First-principles data

IrTeBr (space group Pmmn) | optB86b-vdW | formation energy per atom -0.20 eV per atom
Sr2AuAs (space group Fm-3m) | the RPA on formation and cohesion (on PBEsol's orbitals) (remark: from grey As) | RPA energy of formation ΔE_f -1.05 eV per atom